Calculated properties

Within r²SCAN, Hᵢ in BeCoCuSi in No. 216 is found to have a change in total magnetic moment of the cell on adding one H atom of 2.61 μB.
FeNi₃ in No. 12 was studied in r²SCAN (remark: 67% if the elements aren't told apart), where its largest {hkl} Wulff area fraction equals 32 %.